Compound & Space group & Theory & Result \\
\hline
W2NiIr3Co2 & Pm & PBEsol & mean distance from Ir to its 12 nearest neighbours 2.645 Å; mean distance from Ni to its 12 nearest neighbours 2.633 Å \\
Ir2Pt2Ni & C2/m & PBEsol & mean distance from Ir to its 12 nearest neighbours 2.705 Å; mean distance from Pt to its 12 nearest neighbours 2.713 Å \\
Rh2Ir5Pt & C222 & r2SCAN & mean distance from Ir to its 12 nearest neighbours 2.716 Å \\
Nb4Mo8Ir3Rh & Cm & r2SCAN & mean distance from Ir to its 12 nearest neighbours 2.810 Å; mean distance from Rh to its 12 nearest neighbours 2.812 Å \\